Computed values

With r2SCAN, we obtain for a CuTi(PO4)2(10-1) slab in P21/m (terminated by 2 O, with O beneath, from the bulk band edges) an electron affinity χ of 6.05 eV.
With r²SCAN+rVV10, we obtain for a RbGd2CuSe4(011) slab in Cmcm (Cu-terminated, with Se and Se beneath, from the bulk band edges) an electron affinity χ of 3.97 eV.
With r²SCAN+rVV10, we obtain for a SrBi2Te4(0001) slab in R-3m (Te-terminated, with Bi beneath, from the bulk band edges) an electron affinity χ of 4.43 eV.
Calculations on a Bi4Nb2O11(001) slab in P-1 (terminated by a half-occupied layer of O, with O beneath, from the bulk band edges) with r2SCAN yield an electron affinity χ of 4.03 eV.
Calculations on an α-CoC2O4·2H2O(001) slab (terminated by 2 O, with CH2, pattern: 1 of 2 that end so beneath, from the bulk band edges) with HSE06 yield an electron affinity χ of 4.22 eV.
With r²SCAN+rVV10, we obtain for a Cu2InGaTe2Se2(110) slab in C2 (Te-terminated, with Ga beneath, from the bulk band edges) an electron affinity χ of 4.56 eV.
Calculations on a calcium nitride(01-12) slab in R-3c (Ca-terminated, with N beneath, from the bulk band edges) with r2SCAN yield an electron affinity χ of 1.86 eV.
With r2SCAN, we obtain for a Sr3MoN4(001) slab in C2/c (Sr-terminated, with N beneath, from the bulk band edges) an electron affinity χ of 0.79 eV.
With HSE06, we obtain for a delafossite copper aluminum oxide(01-12) slab in R-3m (O-terminated, with CuAl beneath, from the bulk band edges) an electron affinity χ of 2.28 eV.
With HSE06, we obtain for the (100) surface of CsBC3BrF9 in P213 (ending in F over 2 F, F and CF, from the bulk band edges) an electron affinity χ of 0.78 eV.
With r2SCAN, we obtain for an Al2GeSe(101) slab in I-42d (terminated by a half-occupied layer of Al, with Ge beneath, from the bulk band edges) an electron affinity χ of 3.65 eV.
With HSE06, we obtain for a Sr2LaSbO6(001) slab in P21/c (O-terminated, with O and LaSb beneath, from the bulk band edges) an electron affinity χ of 0.57 eV.